{"compound": "FeCoPtNi", "space_group": "Pmmm", "system": "+1.5% uniaxial strain along [010], other dimensions held", "method": "DFT-PBEsol", "mean nearest-neighbour (NN) spacing [angstrom]": 2.567, "distance from nickel to the closest atom in its first coordination shell [angstrom]": 2.567, "distance from Ni to its farthest first-shell neighbor [angstrom]": 2.604}
{"compound": "wurtzite InSb", "space_group": "P63mc", "system": "+2.4% biaxial strain in the (11-20) plane", "method": "rSCAN", "energy relative to the unstrained structure [meV atom⁻¹]": 9.868, "avg. in-plane stress (+ = tension) [GPa]": 1.878}
{"compound": "FeCoNi", "space_group": "P2/m", "system": "+1.6% uniaxial strain along [001], other dimensions held", "method": "EAM (force field)", "energy relative to the unstrained structure [meV atom⁻¹]": 2.517, "uniaxial stress (+ tensile, − compressive) [GPa]": 4.348}
{"compound": "Hf₃Si₃N₈", "space_group": "Pm", "method": "DFT-PBE", "mean distance d_avg of the 4 nearest atoms from the Hf site [angstrom]": 2.034}